Computed values

Calculations on the Ca-Mg-La-Ag compound CaMg2LaAg4 (space group R-3m, rhombohedral) with LDA yield a DOS within ~0.4 eV of EF of 0.555 states/eV per atom.

Calculations on the Ba-Pd-Au compound BaPd2Au4 (space group I4/mmm, tetragonal) with OFR2 (remark: doubtful: the k-mesh, or the interpolation on it, may be too coarse) yield a DOS within ~0.4 eV of EF of 0.399 states/eV per atom.

With HSE06, we obtain for Fe_Cu in scandium rhodium copper boride (Sc2Rh5CuB2) (space group P4/mbm, tetragonal) (1 of 4 replaced) a DOS within ~0.4 eV of EF of 0.308 states/eV per atom, a spin polarization ratio near the Fermi energy of 3.89 %, a net spin magnetic moment per cell of 5.799 μB and a largest local magnetic moment (spin contribution) of 3.703 μB.

With MS-PBEl, we obtain for neutral La_i in La-Zn-Sn compound La5Zn2Sn (space group I4/mcm, tetragonal) (32-atom simulation cell) a DOS within ~0.4 eV of EF of 0.995 states/eV per atom.